Computed values

Calculations on MnGeTe<sub>3</sub> [R-3] with HSE06 hybrid DFT yield a theoretical band-gap energy of 0.00 eV.
With HSE06 hybrid DFT, we obtain for Na<sub>2</sub>LuWO<sub>4</sub>(PO<sub>4</sub>) [Ibca] a theoretical band-gap energy of 6.46 eV.